PBEsol ΔSCF on r2SCAN+rVV10 geometries predicts that a surface Ir atom (bonded to 9 Ir, and to C of the adsorbate; level with the adsorbate-free surface's top heavy atom; one of 4 alike) beside the adsorbed product of the step CCTBA → CO* + C11H10Co2O5* (CCTBA dissociates at its Co-C bond) on clean Ir(111) (coverage 0.98 per nm²) (remark: its lab check passed, but had no case like this; the product may have lower forms) has an Ir 4f7/2 binding energy (referenced to the Fermi level, calibrated to one measured line) of 60.45 eV and a XPS chemical shift of Ir 4f7/2 from the substrate component of -0.36 eV.